{"formula": "bare Ir(111) substrate", "case": "ordered monolayer of the phosphonic acid C12H24F3O3P (R-PO(OH)2 → RPO3H* + ½ H2, R = 12,12,12-trifluorododecyl), surface density 3.93 molecules per nm², 1 in each cell", "xc": "rev-vdW-DF2", "N_gauche in the tails [per cell]": 0, "number of adsorbate–surface bonds averaged over the molecules [per molecule]": 2, "average O–Ir bond length (molecule–surface) [Å]": 2.17}
{"formula": "Ti2CN", "sg": "I41/amd", "case": "V on Ti's site, an ordered alloy", "xc": "PBEsol on r²SCAN geometries", "remark": "not checked against measurements", "solution energy of V relative to bulk V and bulk Ti [eV]": 1.25}
{"formula": "F diffusion along the Σ17 (530)[001] symmetric tilt grain boundary in bcc Mo", "xc": "r²SCAN", "remark": "this method missed its lab check", "E_m of interstitial F along [001] [eV]": 0.80, "E_m of interstitial F along [3-50] [eV]": 1.46}
{"formula": "amorphous In-Ga-Zn oxide (In:Ga:Zn = 5:1:3)", "case": "O atom (neighbours Zn at 2.02 Å (which has 5 O), In at 2.03 Å (5 O), In at 2.05 Å (6 O)), defect-free, quenched sample 5", "xc": "r²SCAN", "remark": "not checked against measurements; a learned potential made the glass", "initial-state O 1s core-level binding energy shift relative to the O average in the defect-free film [eV]": -0.31}
{"formula": "single Ru adatom at an A step (with a square microfacet) of Re(0001)", "xc": "transition-state theory on PBEsol with r²SCAN+rVV10's prefactor", "remark": "the same calculation in r2SCAN+rVV10 missed its lab check on barriers; the prefactor is assumed, and may be tenfold off", "frequency per pathway of exchange descent at the step edge at 25 °C [s⁻¹]": 0.52, "frequency per pathway of exchange descent at the step edge at 100 °C [s⁻¹]": 200, "frequency per pathway of exchange descent at the step edge at 250 °C [s⁻¹]": 190000, "frequency per pathway of exchange descent at the step edge at 400 °C [s⁻¹]": 8.2e+06}
{"formula": "a bilayer of GaSe-type In2SSe (Se-In-In-S from the bottom) on GaSe-type In2SSe (S-In-In-Se from the bottom) in AbbA AbbA stacking", "case": "sites lettered from the bottom, anions in capitals", "xc": "LDA", "remark": "not checked against measurements", "stacking energy relative to AbbA BccB [meV per unit cell]": 74.01, "interlayer distance between facing atomic planes [Å]": 3.677}
{"formula": "adsorbate-free Co(0001)", "case": "C atom (bonded to 2 H and 2 C; one of 2 alike) of intact adsorbed (benzene)(1,3-cyclohexadiene)ruthenium, at a coverage of 1.19/nm²", "xc": "PBEsol ΔSCF on r²SCAN+rVV10 geometries", "remark": "its lab check passed, but had no case like this; partly dissociated, with a bond stretched by over 18%; the hole is probably overscreened in this small cell; a charge-transfer final state, so the main line may lie higher", "C 1s BE (vs. E_F, one-point calibration to experiment) [eV]": 284.85}
{"formula": "ordered Sc0.125Al0.875N", "sg": "No. 8", "case": "gadolinium dopant on a scandium site (Gd_Sc), ordered phase of the alloy", "xc": "r²SCAN with HSE06 band edges + a polaron self-interaction correction", "ZPL energy for electron capture by the +1 charge state [eV]": 4.46, "E_rel (e⁻ capture at q = +1) [eV]": 0.71, "average vibrational quantum for electron capture by a centre of charge +1 [meV]": 69, "Huang–Rhys factor S (lower bound, electron capture, q = +1)": 10.3, "classical electron capture barrier for charge state +1 [eV]": 4.92, "PL band width W(300 K) for electron capture by the +1 state [eV]": 0.56}
{"formula": "C2H6 adsorbed at the bare (001) face of monoclinic HfO2", "case": "molecularly adsorbed at 0.95 per nm²", "xc": "RPBE-D3//r²SCAN+rVV10", "remark": "the surface is metastable, as it has a lower form", "adsorption energy, defined as E(adsorbate/surface) − E(surface) − E(free adsorbate) [eV]": -0.23}
{"formula": "β-silicon nitride", "sg": "No. 176", "case": "interstitial boron atom (B_i), net charge +1 e", "xc": "r²SCAN + T-matrix", "remark": "not checked against measurements; the defect's scattering is probably a little low; a charged defect's resonance can depend on the cell's size; this method makes the pure crystal's conductivity far too high", "frequency of the lowest phonon-scattering resonance, sharp or broad, determined from scattering phase shifts [THz]": 5.2}
{"formula": "c-boron nitride", "case": "vacancy–carbon defect pair (Vac_B–C_N), charge 0, spin 1, about C3v symmetry, nucleus: B with 4 N at 1.56 Å, 2.89 Å from the atom with the most spin, mean of 3 alike", "xc": "r²SCAN on HSE06 geometries", "remark": "in a test radical the isotropic part was over 25% off the all-electron value", "isotropic hyperfine parameter a for ¹¹B [MHz]": -1.45, "axial part b of the boron-11 hyperfine tensor (where A∥ = a + 2b) [MHz]": 0.38}
{"formula": "gaseous RhMe(CO)2", "case": "name: dicarbonyl(methyl)rhodium", "xc": "G0W0@ωB97X-D3(BJ)//ωB97X-D3(BJ)", "remark": "not checked against measurements", "E_B of occupied level 1 (numbered from the HOMO, degenerate levels grouped) [eV]": 8.3, "E_B of occupied level 2 (numbered from the HOMO, degenerate levels grouped) [eV]": 9.1, "E_B of occupied level 3 (numbered from the HOMO, degenerate levels grouped) [eV]": 9.5, "E_B of occupied level 4 (numbered from the HOMO, degenerate levels grouped) [eV]": 9.9, "E_B of occupied level 5 (numbered from the HOMO, degenerate levels grouped) [eV]": 10.2, "E_B of occupied level 6 (numbered from the HOMO, degenerate levels grouped) [eV]": 13.7}
{"formula": "amorphous 1:2:1 indium-gallium-zinc oxide", "case": "Zn atom (neighbours O at 1.94, 2.00 and 2.13 Å; H at 1.54 Å; nearest metal Zn at 2.83 Å; 1.54 Å from the defect) at an O vacancy with one H 3.9 Å away (charge -1; as H on metal; the missing O was bonded to 2 Ga and 1 Zn; the metals nearest to the vacant site are Ga at 1.3 Å, Ga at 2.1 Å, In at 2.1 Å, Ga at 3.3 Å and Ga at 3.4 Å)", "xc": "r²SCAN ΔSCF", "remark": "not checked against measurements; a learned potential made the glass; metals trap two of the electrons, and in HSE06 such forms are almost never as stable as charge +1; without the cell's charged background, about 0.2 eV higher per unit of positive charge", "ΔBE(Zn 2p) relative to the Zn mean in the defect-free film [eV]": 0.28}
{"formula": "a-SiO2 terminated by OSi(CH3)3 (2.1 nm⁻²) and OH (2.1 nm⁻²)", "case": "C atom (in C3H6O; bonded to 3 H and C; one of 2 alike) of reacted acetone (turned into C4H9O (with CH3 from the slab, on Si)), at a coverage of 0.69/nm²", "xc": "r²SCAN+rVV10", "remark": "one small patch, and a learned potential made the glass; the surface is metastable, as it has a lower form; other products may be lower", "r(C-H) [Å]": 1.09, "r(C-C) [Å]": 1.53, "z − z(top heavy atom of the adsorbate-free surface) [Å]": -0.2}
{"formula": "P21/c ZrO2 with Al on 12.5% of the cation sublattice, compensating vacancies on 3.12% of the O sublattice and the dopants on neighbouring sites in a cluster", "case": "no applied stress or strain, modeled with a Zr28Al4O62 cell", "xc": "r²SCAN+rVV10", "remark": "not checked against measurements", "energy relative to the polar orthorhombic Pca2_1 phase [meV per formula unit]": -21.8}
{"formula": "reaction ZrF4(g) → ZrF4(s)", "xc": "optB88-vdW//rev-vdW-DF2", "remark": "this method missed its lab check, putting depositions too far uphill", "ΔE_el for the reaction [eV]": -2.24, "ΔG_rxn (200 °C, each gas at 1 bar) [eV]": -1.14, "ΔG_rxn (300 °C, each gas at 1 bar) [eV]": -0.93, "ΔG_rxn (400 °C, each gas at 1 bar) [eV]": -0.71}